{"compound": "gaseous CHCNH2", "system": "10 Pa in 100 Pa N₂", "method": "unimolecular rate theory on PBE0-D3(BJ)", "remark": "the same calculation in ωB97M-V missed its lab check on main-group rates; faster routes may be missing", "log10 of an upper bound on the total one-step unimolecular decomposition rate in s⁻¹ (100 °C)": -32.0, "log10 of an upper bound on the total one-step unimolecular decomposition rate in s⁻¹ (200 °C)": -22.2, "log10 of an upper bound on the total one-step unimolecular decomposition rate in s⁻¹ (300 °C)": -15.9, "log10 of an upper bound on the total one-step unimolecular decomposition rate in s⁻¹ (400 °C)": -11.6}
{"compound": "gaseous IrF4", "system": "10 Pa in 100 Pa N₂", "method": "unimolecular rate theory on ωB97M-V//PBE0-D3(BJ)", "remark": "this method missed its lab check on main-group rates", "log10 of an upper bound on the total one-step unimolecular decomposition rate in s⁻¹ (100 °C)": -35.2, "log10 of an upper bound on the total one-step unimolecular decomposition rate in s⁻¹ (200 °C)": -24.7, "log10 of an upper bound on the total one-step unimolecular decomposition rate in s⁻¹ (300 °C)": -17.9, "log10 of an upper bound on the total one-step unimolecular decomposition rate in s⁻¹ (400 °C)": -13.3}
{"compound": "gaseous SiO", "system": "10 Pa in 100 Pa N₂", "method": "unimolecular rate theory on ωB97M(2)//PBE0-D3(BJ)", "remark": "the same calculation in ωB97M-V missed its lab check on main-group rates", "log10 of an upper bound on the total one-step unimolecular decomposition rate in s⁻¹ (100 °C)": -104.0, "log10 of an upper bound on the total one-step unimolecular decomposition rate in s⁻¹ (200 °C)": -80.5, "log10 of an upper bound on the total one-step unimolecular decomposition rate in s⁻¹ (300 °C)": -65.3, "log10 of an upper bound on the total one-step unimolecular decomposition rate in s⁻¹ (400 °C)": -54.6}
{"compound": "gaseous AlCl2F", "system": "10 Pa in 100 Pa N₂", "method": "unimolecular rate theory on ωB97M(2)//PBE0-D3(BJ)", "remark": "the same calculation in ωB97M-V missed its lab check on main-group rates", "log10 of an upper bound on the total one-step unimolecular decomposition rate in s⁻¹ (100 °C)": -52.6, "log10 of an upper bound on the total one-step unimolecular decomposition rate in s⁻¹ (200 °C)": -38.7, "log10 of an upper bound on the total one-step unimolecular decomposition rate in s⁻¹ (300 °C)": -29.8, "log10 of an upper bound on the total one-step unimolecular decomposition rate in s⁻¹ (400 °C)": -23.5}